Calculated properties

MgCd6ZnSe8 [I-4m2], S substituting for Se (next to 3 Cd and 1 Mg), 1 in 16
functional: r2SCAN+rVV10
energy of substitution: -0.3 eV

Pb5Sn3Te8 [Cmmm], Ge substituting for Pb (site 3 of 3), 1 in 10
functional: r2SCAN+rVV10
remark: doubtful: the cells may differ in a second way, such as a distortion that only some of them made, so their differences needn't come from the stated change
energy of substitution: 1.1 eV

Ir2AuZn4 [Cmmm], Al substituting for Zn (11-fold site), 1 in 16
functional: GGA-PBEsol
energy of substitution: -1.0 eV

Bi3 S2 Te1 [P-3m1], selenium incorporated on the sulfur sublattice (6-fold site), 1 out of 12
functional: DFT-LDA
remark: doubtful: it includes the strain energy of another functional's geometry
energy of substitution: 0.2 eV

Sc7 Te1 [Cmcm], bromine incorporated on the tellurium sublattice, 1 out of 4
functional: GGA-PBEsol
remark: doubtful: it relaxed to a cell whose proportions differ from the given one's by over 8%
energy of substitution: 0.5 eV

tetragonal Rb₂KInF₆, silicon incorporated on the indium sublattice, 1 out of 4
functional: MACE-MPA-0 (machine-learned potential)
energy of substitution: -2.7 eV

K1 Na1 Pd1 Se2 [Cmc2₁], iron incorporated on the palladium sublattice, 1 out of 6
functional: r2SCAN+rVV10
energy of substitution: 0.6 eV

Cu3 F1 S3 Te1 [R3m], selenium incorporated on the tellurium sublattice, 1 out of 4
functional: PET-OMat-S+D3(BJ) (machine-learned potential)
energy of substitution: 0.3 eV

Al3 As1 B2 P4 [Cm], indium incorporated on the aluminum sublattice (next to 1 As and 3 P), 1 out of 21
functional: r2SCAN meta-GGA
energy of substitution: 1.1 eV

In1 Pd2 Y2 [P4/mbm], lithium incorporated on the palladium sublattice, 1 out of 12
functional: PET-OMat-S (machine-learned potential)
energy of substitution: 1.5 eV

As1 In4 P1 Sb2 [Amm2], tellurium incorporated on the arsenic sublattice, 1 out of 4
functional: PET-OMAD-S (machine-learned potential)
energy of substitution: -0.3 eV

La3NiIn5 [P31m], Tl substituting for In (9-fold site), 1 in 15
functional: SG4
remark: doubtful: it includes the strain energy of another functional's geometry
energy of substitution: 0.2 eV

Ca1 Y3 [P6₃/mmc], hafnium incorporated on the calcium sublattice, 1 out of 6
functional: PET-OMAD-S (machine-learned potential)
energy of substitution: 0.0 eV

In1 Mg2 N4 Sb1 [Pmn2₁], bismuth incorporated on the antimony sublattice, 1 out of 4
functional: GGA-PBEsol
energy of substitution: 1.8 eV

Cu1 Ga1 O8 W2 [C2/c], nitrogen incorporated on the oxygen sublattice (next to 1 Cu and 2 W), 1 out of 32
functional: HSE06 hybrid DFT
remark: doubtful: it includes the strain energy of another functional's geometry
energy of substitution: 3.5 eV

ferroelectric LiNbO₃ [R3c], selenium incorporated on the niobium sublattice, 1 out of 8
functional: r2SCAN+D3(BJ)
remark: doubtful: it includes the strain energy of another functional's geometry
energy of substitution: 9.0 eV

Cu5 Sc1 [P6/mmm], silver incorporated on the copper sublattice (6-fold site), 1 out of 30
functional: r2SCAN+rVV10
energy of substitution: 0.5 eV

AlAsO4 [Cmmm], N substituting for O (next to 2 Al and 1 As), 1 in 32
functional: r2SCAN meta-GGA
energy of substitution: 4.8 eV

Ba1 Hf2 O5 [C2/m], sulfur incorporated on the oxygen sublattice (site 5 of 8), 1 out of 30
functional: WC
remark: doubtful: it includes the strain energy of another functional's geometry
energy of substitution: 3.1 eV

Mn5Si3-type Y₅Si₃, strontium incorporated on the yttrium sublattice (15-fold site), 1 out of 20
functional: PET-MAD-S 1.6 (machine-learned potential)
energy of substitution: 1.0 eV

Al4Hf2ZrC6 [R3m], N substituting for C (site 2 of 6), 1 in 24
functional: r2SCAN+SOC
remark: doubtful: it includes the strain energy of another functional's geometry
energy of substitution: -3.4 eV

double perovskite Ca₂OsInO₆, aluminum incorporated on the indium sublattice, 1 out of 4
functional: GGA-PBEsol
remark: not the ground state; doubtful: two programs disagree under PBEsol
energy of substitution: -3.2 eV

La2 P2 Pd5 [P4/mmm], selenium incorporated on the phosphorus sublattice, 1 out of 8
functional: r2SCAN meta-GGA
energy of substitution: 0.3 eV

Mo4 S2 Se3 Te3 [P1], chlorine incorporated on the tellurium sublattice (site 3 of 3), 1 out of 6
functional: PET-OMat-S+D3(BJ) (machine-learned potential)
energy of substitution: -0.4 eV

B2 S5 Sr2 [P1], antimony incorporated on the sulfur sublattice (site 5 of 5), 1 out of 20
functional: BEEF-vdW
remark: doubtful: it includes the strain energy of another functional's geometry
energy of substitution: 3.5 eV

As3 In8 P4 Sb1 [P3m1], germanium incorporated on the arsenic sublattice (site 3 of 3), 1 out of 9
functional: GGA-PBEsol
energy of substitution: 1.0 eV

C3 Ta1 V1 W1 [P3m1], titanium incorporated on the vanadium sublattice, 1 out of 4
functional: DFT-LDA
remark: doubtful: it includes the strain energy of another functional's geometry
energy of substitution: -1.2 eV

Mo1 N1 Ta1 [P4/nmm], manganese incorporated on the tantalum sublattice, 1 out of 8
functional: optB88-vdW
remark: doubtful: it includes the strain energy of another functional's geometry
energy of substitution: 2.0 eV

Ni1 Zn3 Zr4 [P4/mmm], mercury incorporated on the zinc sublattice (site 2 of 2), 1 out of 12
functional: r2SCAN meta-GGA
energy of substitution: 0.5 eV

Ag1 Ga2 In1 [P4/mmm], zinc incorporated on the silver sublattice, 1 out of 8
functional: MACE-MPA-0 (machine-learned potential)
energy of substitution: 0.1 eV

full-Heusler Co₂FeSi, antimony incorporated on the cobalt sublattice, 1 out of 16
functional: r2SCAN meta-GGA
energy of substitution: 5.7 eV

Ruddlesden–Popper Sr₃Ti₂O₇, potassium incorporated on the strontium sublattice (12-fold site), 1 out of 6
functional: MACE-MPA-0 (machine-learned potential)
energy of substitution: 4.1 eV